Computed values

Task: estimate the HSE06 result for orthorhombic BrCl3Cs2F2Ge in Fmm2 (remark: doubtful: the cell and its end members may not have kept one structure).
Answer: formation energy referenced to the I4/mmm phases of Cs2GeF2Cl4 and Cs2GeF2Br4 1.982 meV per atom